Calculated properties

| Crystal | System | Method | Result |
|---|---|---|---|
| gas-phase conversion of Zr(OH)₂Cl₂ to Zr(OH)₃Cl via protonolysis by H₂O with release of HCl | - | ωB97X-D3(BJ) | distance between the Zr and Cl atoms of the reacting bond in the first reactant 2.36 angstrom; Zr–Cl Mayer bond order in the first reactant (reacting bond) 1.00; q(Zr) (Hirshfeld, reactant 1) 0.77 e; bond distance d(H–O) (reactant 2, reacting bond) 0.96 angstrom; Mayer bond order in reactant 2 of the H–O bond involved in the reaction 1.00 |
| reactant-side complex (gas-phase ligand exchange, ZrH₃Cl + SiH₄ → ZrH₄ + SiH₃Cl) | singlet state | ωB97X-D3(BJ) | d(Zr–Cl) for the bond broken by the reaction 2.34 angstrom; MBO(Zr–Cl) for the bond broken during the reaction 1.06; d(Si–H) for the bond broken by the reaction 1.50 angstrom; MBO(Si–H) for the bond broken during the reaction 0.76; r(Zr–H) for the bond made in the reaction 2.21 angstrom; Mayer bond order of the new Zr–H bond made by the reaction 0.18 |